Simulation summary

Within optB88-vdW//rev-vdW-DF2, CH3-precovered (6.8 nm⁻²), Al-terminated θ-CuAl2(001) with adsorbed Al(CH3)2 (slab area 1.46 × 10⁻¹⁴ cm² per cell) (remark: the same calculation in rev-vdW-DF2 missed its lab check on clean surfaces; the surface itself rearranges; the layer rearranges into a higher form than its reference, and a lower one may exist) is found to have an E_form (ref. Al(s), CH4(g), H2(g)) of 1.25 eV and a change in E_ads with respect to the pristine surface (positive = less strongly bound) of 0.60 eV.

Within LAK on r2SCAN geometries, an O atom (bonded to 1 In and 3 Zn; 3.40 Å from the defect) at an O vacancy holding one H (charge +1; as H on metal; the missing O was bonded to 1 In and 3 Zn; nearest metals Zn at 1.9 Å, Zn at 2.0 Å, In at 2.3 Å, Zn at 2.4 Å and Zn at 3.1 Å) in amorphous In-Zn oxide (In:Zn = 1:3) (remark: such values missed their lab check; a learned potential made the glass) is found to have a ¹⁷O quadrupolar coupling constant C_Q of 2.91 MHz.

Within r2SCAN+rVV10, the band of the rock of NH2 bonded to Hf and Si (mixed with the twist of NH2 bonded to Hf and Si; one mode per cell) at the reacting site after the step N-H* + Hf(OMe)4 → N-Hf(OMe)3* + MeOH on β-Si3N4(0001) with 6.0 NH2 and 6.0 NH per nm² (1.5 nm² cell) (remark: the product may have lower forms; less sure, as it couples to atoms that were held) is found to have a contribution of the assigned motion to the band of 37 %.

A Ti atom (bonded to 5 N at 1.96 to 2.16 Å and 1 O at 2.16 Å; bonded to the added O; 2.2 Å into the electrode from the electrode's outer plane) at O on N's site (4.3 Å into the electrode from the electrode's outer plane) in a stack of stack of ZrO2 (monoclinic, (010) orientation) between TiN(001) electrodes with its oxygen content raised by 5.5 atoms/nm² was studied in r2SCAN ΔSCF (remark: atoms' shifts narrowly missed their lab check; one small model of the interface), where its Ti 2p CLS vs. the same atom with the defect absent equals 0.11 eV.

A nearest-neighbor V_{N}–S_{N} pair in wurtzite AlN (charge 0, atom: Al with 2 N at 1.89 to 1.90 Å, 1 S at 2.31 Å and 1 Al at 2.54 Å, 1.7 Å from the defect) was studied in PBEsol ΔSCF on r2SCAN geometries (remark: such values missed their lab check, which had only other elements), where its Al 2p core-level shift relative to the perfect crystal equals -0.75 eV.

the gas-phase reaction SiH3(NHiPr) → SiH4 + HN=CMe2 was studied in CCSD(T)//PBE0-D3(BJ) (remark: not checked against measurements), where its reaction enthalpy at 298 K equals 118.9 kJ/mol.

Within HSE06//r2SCAN+rVV10, the reaction O(surface) + F2(g) → 2 F(surface) + 1/2 O2(g) on initially bare rutile TiO2(110), after replacing 1.7 O per nm² by 2 F each (1.15 nm² cell) (remark: not checked against measurements; a rebuilt layer, which a real surface needn't reach; sensitive to the slab's thickness) is found to have a mean reaction energy between zero coverage and this coverage of -4.94 eV.

Within r2SCAN+rVV10, the reaction Si-O + NH3 → Si-NH2 + H-O of one molecule with one Si-O bond in organosilicate glass (SiCOH) with one methyl group to each Si (modelled as Si22C22O33H66) (at one 1.63 Å bond picked as typical, with the attacked Si bonded to 3 O and 1 C, and the leaving O to 2 Si at an angle of 148° to the bond) (remark: this method missed its lab check on reaction energies; the glass is a bond-switching model) is found to have a ΔE_rxn (vs. free molecule + empty glass, negative = favourable) of 0.57 eV.

the C interstitial at the coincidence-lattice interface between NiAl(110) and Ru(0001) (areal solute density 1/0.93 nm⁻², commensurate 8:15 surface cells, θ = 30°, ε(Ru) = -0.2%, -2.2%) was studied in DFT (PBEsol) (remark: the same calculation in r2SCAN missed its lab check; an idealized interface, with no sites tried inside the Ru; the conductor would break within itself first), where its change in ideal work of separation per segregant atom, Rice-Wang thermodynamic model, segregant on the NiAl fracture surface (negative if embrittling) equals 0.45 eV.

rock-salt Ga0.75Sc0.25N doped with 4.17 at.% Y (cation basis) (0 GPa, Ga34Sc12Y2N48 quasirandom supercell, single configuration) was studied in DFT (LDA) (remark: not checked against measurements), where its a-axis lattice constant equals 4.287 Å.

Within r2SCAN+rVV10, GaN in the wurtzite structure ((0001) film with ε_xx = ε_yy = -1% in the film plane, all dipoles reversed together via the layered hexagonal structure) (remark: this method missed its lab check; real films switch at far lower fields) is found to have an intrinsic coercive field from the maximum slope of the switching path, forward of 51.4 MV/cm and a backward intrinsic coercive field (maximum-slope estimate from the switching path) of 51.4 MV/cm.

An O atom (bonded to 1 In, 1 Ga and 2 Zn at 1.89 to 2.16 Å) in InGaZnO4 (amorphous, quench rate = 3 K/ps) (undefected host, quenched structure no. 4) was studied in r2SCAN with semicore states (remark: such values missed their lab check; a learned potential made the glass), where its ¹⁷O quadrupolar coupling constant C_Q equals -2.62 MHz.

A H_{i} center in AuAl2 (Fm-3m) (another low-lying configuration, hydrogen surrounded by 1 gold and 2 aluminum atoms, 1.56 Å from the nearest aluminum position in the pristine host) was studied in r2SCAN+rVV10 on rescaled r2SCAN geometries (remark: not checked against measurements), where its ZPE-uncorrected site energy measured from the r2SCAN-preferred hydrogen site (coordination of 1 Au and 2 Al) equals 0.01 eV.

Ta((CH3)3CN)(N(CH3)2)2 adsorbed on N-terminated ε-TaN(10-11) was studied in RPBE//rev-vdW-DF2 (remark: the same calculation in rev-vdW-DF2 missed its lab check), where its formation energy referenced to solid Ta and gas-phase CH4, NH3 and H2 equals 5.90 eV.

Within scalar-relativistic r2SCAN, a free pair of neutral sodium and gold atoms (lowest electronic state found, relative to the separated-atom limit) (remark: not checked against measurements) is found to have an interaction potential at an internuclear distance of 1.2 Å of 43.85 eV, an interaction potential at an internuclear distance of 1.3 Å of 28.11 eV, an interaction potential at an internuclear distance of 1.4 Å of 17.82 eV, an interaction potential at an internuclear distance of 1.5 Å of 11.03 eV, an interaction potential at an internuclear distance of 1.6 Å of 6.513 eV and an interaction potential at an internuclear distance of 1.8 Å of 1.391 eV.

Within scalar-relativistic Hartree-Fock, a free pair of neutral technetium and palladium atoms (lowest electronic state found, relative to the separated-atom limit) (remark: not checked against measurements) is found to have an interaction potential at an internuclear distance of 0.3 Å of 11571.7 eV, an interaction potential at an internuclear distance of 0.35 Å of 7967.8 eV, an interaction potential at an internuclear distance of 0.4 Å of 5483.2 eV, an interaction potential at an internuclear distance of 0.45 Å of 3886.3 eV, an interaction potential at an internuclear distance of 0.5 Å of 2849.0 eV and an interaction potential at an internuclear distance of 0.6 Å of 1630.7 eV.

Within CCSD(T)//PBE0-D3(BJ), the gas-phase reaction Al(N(CH3)2)2F → Al(N(CH3)2)2 + F (remark: not checked against measurements) is found to have a reaction enthalpy at 298 K of 665.6 kJ/mol.

Within DFT (r2SCAN), interstitial Mn in diamond cubic Si (Fd-3m) (in its lowest form at each charge) is found to have a relaxation volume for q = +1, E_F at the VBM of 5.7 Å3, a ΔV_rel (q = +1, E_F = E_C) of 2.8 Å3, a sensitivity of the defect formation energy to biaxial tensile strain in the (001) plane, charge state +1, electron chemical potential at the VBM of -43 meV/%, a minimum ∂E_form/∂ε over orientations, uniaxial tension along [110] with lateral relaxation, charge state +1, Fermi level at E_v of -22 meV/% and a maximum strain derivative of the defect formation energy over orientations, uniaxial tension along [110], charge state +1, Fermi level at the VBM of -19 meV/%.

Within harmonic transition-state theory on r2SCAN+rVV10//rev-vdW-DF2, the elementary step C2H2* + * → CHC* + H* on Cu(111) (remark: the same calculation in rev-vdW-DF2 missed its lab check on barriers) is found to have a log10 of the forward rate constant in s⁻¹ at 200 °C of -2.7, a log10 of the forward rate constant in s⁻¹ at 300 °C of 0.2, a log10 of the forward rate constant in s⁻¹ at 400 °C of 2.2, a log10(k_rev/s⁻¹) at 300 °C, per site at unit coverages of 3.4 and a log10 of the reactive uptake coefficient per gas-surface collision at T = 300 °C of -0.4.

Within r2SCAN ΔSCF on HSE06 geometries, a Si atom (bonded to 4 O at 1.59 to 1.62 Å; 5.9 Å into the amorphous SiO2 from the interface) in a stack of SiO2 on fully relaxed (001) Si0.5Ge0.5 (remark: atoms' shifts narrowly missed their lab check; one small model of the interface; the alloy is an ordered stand-in; the frozen core made Si's shifts 12% too large in test molecules; includes this model's interface dipole) is found to have a core-level shift (CLS) of Si 2p from its mean binding energy at interior sites of the Si0.5Ge0.5 of 4.09 eV.

Rh3Te8 (R-3) (crystal structure from r2SCAN) was studied in DFT (PBEsol) (remark: without dispersion, so weakly bound layers or chains may lie too far apart), where its v_F (Fermi-surface average) equals 4.30 ×10⁵ m/s.

gaseous BCl2(acac) (name: (acetylacetonato)dichloroborane) was studied in r2SCAN-D4//ωB97X-D3(BJ) (remark: not checked against measurements), where its first vertical ionization energy equals 9.28 eV, its adiabatic ionization energy (AIE) equals 9.02 eV, its EA_vert equals 1.01 eV, its adiabatic electron affinity E_ea equals 1.47 eV and its VDE (anion) equals 1.74 eV.

Within DFT (r2SCAN), rock-salt AlN doped with 50 at.% Ga (cation basis) (0 GPa, Al24Ga24N48 quasirandom supercell, single configuration) is found to have an a-axis lattice constant of 4.133 Å.

Within r2SCAN+rVV10, wurtzite GaN with Li on 12.5% of the cation sites and Zr on 25% of the cation sites (stress-free, one quasi-random Ga30Zr12Li6N48 cell) is found to have an effective number of nearest neighbors of N of 3.8 and an average bond distance of N to its bonded neighbors of 1.994 Å.